Calculated properties

BaAgIn₂Ge (space group No. 44) was studied in r²SCAN, where its field gradient Vzz (Ba) equals 3.06 ×10²¹ V/m², its field gradient's asymmetry (Ba) equals 0.03, its quadrupole coupling size (Ba) equals 17.5 MHz, its highest NQR line (Ba) equals 8.73 MHz, its field gradient Vzz (Ag) equals -4.73 ×10²¹ V/m² and its field gradient's asymmetry (Ag) equals 0.99.
La3Y2TaN6 (space group C2/m) was studied in r²SCAN, where its field gradient Vzz (Y) equals 4.01 ×10²¹ V/m², its field gradient's asymmetry (Y) equals 0.22, its field gradient Vzz (Ta) equals 6.81 ×10²¹ V/m², its field gradient's asymmetry (Ta) equals 0.50, its quadrupole coupling size (Ta) equals 522 MHz and its highest NQR line (Ta) equals 109 MHz.
Within r2SCAN+U+rVV10, Rb2WBr2F4 (space group I4/mmm) is found to have a field gradient Vzz (Rb) of 4.17 ×10²¹ V/m², a field gradient's asymmetry (Rb) of 0.00, a quadrupole coupling size (Rb) of 13.4 MHz, a highest NQR line (Rb) of 6.72 MHz, a field gradient Vzz (W) of -5.14 ×10²¹ V/m² and a field gradient's asymmetry (W) of 0.00.
Y₃RhPt₂AlSn₂ (space group No. 38) was studied in r²SCAN, where its field gradient Vzz (Sn) equals -5.06 ×10²¹ V/m² and its field gradient's asymmetry (Sn) equals 0.52.
La₄Au₃Al (space group No. 25) was studied in r²SCAN, where its field gradient Vzz (Al) equals -1.14 ×10²¹ V/m², its field gradient's asymmetry (Al) equals 0.61, its quadrupole coupling size (Al) equals 4.06 MHz and its highest NQR line (Al) equals 1.14 MHz.
Within r²SCAN, Sc₂AlCrS₆ (space group No. 146) is found to have a field gradient Vzz (Al) of 0.097 ×10²¹ V/m², a field gradient's asymmetry (Al) of 0.00, a quadrupole coupling size (Al) of 0.343 MHz, a highest NQR line (Al) of 0.103 MHz, a field gradient Vzz (Cr) of -0.51 ×10²¹ V/m² and a field gradient's asymmetry (Cr) of 0.00.
Within r2SCAN+rVV10, Cs3TiCl7 (space group P4/mbm) is found to have a field gradient Vzz (Ti) of -0.57 ×10²¹ V/m², a field gradient's asymmetry (Ti) of 0.59, a quadrupole coupling size (Ti) of 3.39 MHz and a highest NQR line (Ti) of 0.699 MHz.
Within r²SCAN, VFePd₄ (space group No. 123) is found to have a field gradient Vzz (V) of 2.98 ×10²¹ V/m², a field gradient's asymmetry (V) of 0.34, a quadrupole coupling size (V) of 3.74 MHz, a highest NQR line (V) of 0.793 MHz, a field gradient Vzz (Fe) of 2.80 ×10²¹ V/m² and a field gradient's asymmetry (Fe) of 0.25.
CaZn(SO4)2 (space group C2/m) was studied in r²SCAN, where its field gradient Vzz (Ca) equals -3.23 ×10²¹ V/m², its field gradient's asymmetry (Ca) equals 0.51, its quadrupole coupling size (Ca) equals 3.19 MHz, its highest NQR line (Ca) equals 0.664 MHz, its field gradient Vzz (Zn) equals -3.89 ×10²¹ V/m² and its field gradient's asymmetry (Zn) equals 0.05.
Ni₈Zn₂As (space group No. 71) was studied in r²SCAN, where its field gradient Vzz (Zn) equals -0.81 ×10²¹ V/m², its field gradient's asymmetry (Zn) equals 0.58, its quadrupole coupling size (Zn) equals 2.38 MHz, its highest NQR line (Zn) equals 0.675 MHz, its field gradient Vzz (As) equals 10.5 ×10²¹ V/m² and its field gradient's asymmetry (As) equals 0.01.
RbYO₂ (space group No. 166) was studied in r²SCAN, where its field gradient Vzz (O) equals 0.19 ×10²¹ V/m², its field gradient's asymmetry (O) equals 0.00, its quadrupole coupling size (O) equals 0.118 MHz and its highest NQR line (O) equals 0.035 MHz.
Within r²SCAN, GdTa₃O₉ (space group No. 62) is found to have a field gradient Vzz (Gd) of 18.6 ×10²¹ V/m², a field gradient's asymmetry (Gd) of 0.65, a quadrupole coupling size (Gd) of 572 MHz and a highest NQR line (Gd) of 306 MHz.